Calculations on a Zn atom (bonded to 4 O at 1.94 to 2.01 Å) (the lower in coupling of 2 such) in amorphous Ga-Zn-O with Ga:Zn = 1:1 (undefected host, quenched structure no. 8) with HSE06 on r²SCAN geometries (remark: such values missed their lab check; a learned potential made the glass) yield a C_Q(⁶⁷Zn) of -14.4 MHz.